DFT results

## argutite (germanium dioxide), V<sub>Ge</sub>, charge -2, spin 1, about Ci symmetry, nucleus: Ge with 6 O at 1.77 to 1.95 Å, 3.5 Å from the atom with the most spin, mean of 2 alike
HSE06 hybrid DFT results
remark: the isotropic part lacks core polarization
isotropic ⁷³Ge hyperfine constant: 0.62 MHz
⁷³Ge dipolar hyperfine constant T (A∥ = a<sub>iso</sub> + 2T): -0.03 MHz

## zincblende Si<sub>0.5</sub>Ge<sub>0.5</sub> in F-43m, #216, V<sub>Si</sub>, an ordered alloy, charge -3, spin 1/2, about C2v symmetry, nucleus: Ge with 4 Si at 2.41 to 2.43 Å, 4.18 Å from the atom with the most spin, mean of 2 alike
DD-PBE0 on HSE06 geometries results
remark: rough, as it's sensitive to the k-mesh; the isotropic part lacks core polarization
isotropic ⁷³Ge hyperfine constant: -8.91 MHz
⁷³Ge dipolar hyperfine constant T (A∥ = a<sub>iso</sub> + 2T): -1.59 MHz